Simulation summary

Task: estimate the r2SCAN meta-GGA result for SrPd2As2 (100) (I4/mmm, tetragonal) (4.4 Å slab).
Answer: ⟨dNN⟩ 2.567 Å, separation of the film's two opposite outermost atomic planes 2.463 Å and minimum atomic pair distance r_min 2.462 Å